{"compound": "ZnGa7", "space_group": "Fm-3m", "method": "r²SCAN", "energy of formation [eV/atom]": 0.14}
{"compound": "Ca3Ni4Ge2", "space_group": "C2/m", "method": "r²SCAN", "permittivity at 633 nm (ε1)": -1.8, "permittivity at 633 nm (ε2)": 12}
{"compound": "Hf3Ir5B2 (hafnium iridium boride)", "space_group": "P4/mbm", "method": "r²SCAN", "interband ε2 (0.5 eV)": 7.5, "interband ε2 (0.75 eV)": 7.4, "interband ε2 (1 eV)": 5.4, "interband ε2 (1.25 eV)": 6.5, "interband ε2 (1.5 eV)": 11, "interband ε2 (2 eV)": 15}
{"compound": "C6H22B10Ge2", "space_group": "P2/c", "method": "r2SCAN+rVV10", "energy of formation [eV/atom]": -0.11}